At the HSEsol level, Cd4ZnSTe2Se2 [C2] (remark: doubtful: it includes the strain energy of another functional's geometry) shows an energy of mixing from Cd4ZnSTe4 and Cd4ZnSSe4 in the Imm2 structure of 8.428 meV/atom.
At the DFT-LDA level, Cd8Zn2S2Te5Se3 [C2] (remark: doubtful: it includes the strain energy of another functional's geometry) shows an energy of mixing from Cd4ZnSTe4 and Cd4ZnSSe4 in the Imm2 structure of 4.649 meV/atom.